DFT results

* tungsten titanium molybdenum telluride (W2TiMoTe8) (space group No. 25), neutral missing W atom (V_W) (site 1 of 2), 24-atom cell, from the pure elements: HSE06 (remark: doubtful: it includes the strain energy of another functional's geometry) formation energy 3.11 eV
* ZrPd4Zn5 intermetallic (space group No. 123), neutral missing Zr atom (V_Zr), 40-atom cell, from the pure elements: r2SCAN (remark: doubtful) formation energy 2.21 eV
* Y3Ir2Ga9 intermetallic (space group No. 12), neutral Y-on-Ir antisite (Y_Ir), 28-atom cell, from the pure elements: MACE-MPA-0 (machine-learned potential) formation energy 1.59 eV
* Al2 Ga6 P7 Sb1 (space group No. 1), neutral Ga-on-P antisite (Ga_P) (site 7 of 7), 32-atom cell, from the pure elements: rev-vdW-DF2 (remark: doubtful: it includes the strain energy of another functional's geometry) formation energy 2.27 eV
* As1 Ni1 P1 Zr2 (space group No. 194), neutral Ni-on-Zr antisite (Ni_Zr), 30-atom cell, from the pure elements: r²SCAN+rVV10 formation energy 3.29 eV
* InSbTe2 (space group P4/mmm), neutral Sb-on-In antisite, 32-atom cell, from the pure elements: PBEsol (remark: doubtful) formation energy 0.71 eV
* As4 Ga5 Sb1 (space group No. 82), neutral As interstitial (As_i), 40-atom cell, from the pure elements: r²SCAN+D4 (remark: doubtful: it includes the strain energy of another functional's geometry) formation energy 3.31 eV
* silver thallium tin fluoride (AgTlSnF6) (space group No. 149), neutral Ar interstitial (Ar_i), 27-atom cell, from the pure elements: r2SCAN formation energy 0.22 eV
* H1 Na1 Se1 Zn1 (space group No. 166), neutral missing Se atom (V_Se), 32-atom cell, from the pure elements: PET-MAD-S 1.6 (machine-learned potential) formation energy 4.03 eV
* tantalum tungsten molybdenum phosphide (Ta2WMoP4) (space group No. 187), neutral missing Ta atom (V_Ta), 32-atom cell, from the pure elements: MACE-MPA-0 (machine-learned potential) formation energy 2.70 eV
* chromium tin oxide (CrSnO2) (space group No. 166), neutral missing Sn atom (V_Sn), 28-atom cell, from the pure elements: MS-PBEl (remark: doubtful: it includes the strain energy of another functional's geometry) formation energy 0.09 eV
* PdSn2 intermetallic (space group No. 225), neutral O interstitial (O_i), 24-atom cell, Pd-rich: r²SCAN+rVV10 formation energy -0.51 eV
* potassium beryllium arsenide (K4BeAs2) (space group No. 166), neutral missing Be atom (V_Be), 49-atom cell, from the pure elements: r2SCAN formation energy 1.45 eV
* Mg3AgIn12 (space group P4/mmm), neutral Mg vacancy (site 1 of 2), 32-atom cell, from the pure elements: GAM (remark: doubtful: it includes the strain energy of another functional's geometry) formation energy 0.67 eV
* Hf3ZrRh2 intermetallic (space group No. 123), neutral missing Rh atom (V_Rh), 24-atom cell, from the pure elements: vdW-DF3-opt1 (remark: doubtful: it includes the strain energy of another functional's geometry) formation energy 2.79 eV
* Cd1 S4 Se2 Zn5 (space group No. 6), neutral Se-on-S antisite (Se_S) (site 3 of 4), 24-atom cell, from the pure elements: LDA (remark: doubtful: it includes the strain energy of another functional's geometry) formation energy 0.42 eV
* thallium zinc chloride (TlZnCl3) (space group No. 12), neutral missing Cl atom (V_Cl) (1-fold site), 30-atom cell, from the pure elements: HSE06 (remark: doubtful: it includes the strain energy of another functional's geometry) formation energy 3.41 eV
* gallium aluminum antimonide (Ga2AlSb3) (space group No. 8), neutral missing Sb atom (V_Sb) (next to 1 Al and 3 Ga), 36-atom cell, from the pure elements: SevenNet-0 (machine-learned potential) formation energy 2.05 eV
* HfNiP (space group Pnma), neutral P vacancy, 24-atom cell, from the pure elements: HSE06 (remark: doubtful: it includes the strain energy of another functional's geometry) formation energy 3.75 eV
* Ti9NbZn2 intermetallic (space group No. 123), neutral missing Ti atom (V_Ti) (site 2 of 4), 24-atom cell, from the pure elements: AM05 (remark: doubtful: it includes the strain energy of another functional's geometry) formation energy 2.35 eV
* PdIn6 intermetallic (space group No. 123), neutral In interstitial (In_i), 28-atom cell, Pd-rich: SevenNet-0 (machine-learned potential) formation energy 0.66 eV
* aluminium trifluoride (space group No. 221), neutral Al interstitial (Al_i), 64-atom cell, Al-rich: PET-OMAD-S (machine-learned potential) formation energy 3.56 eV
* At2 Mn1 (space group No. 12), neutral Li interstitial (Li_i), 36-atom cell, At-rich: r²SCAN+rVV10 formation energy -0.05 eV
* Y2ZnAl (space group Fm-3m), neutral Y vacancy, 32-atom cell, from the pure elements: PET-OMAD-S (machine-learned potential) formation energy 2.38 eV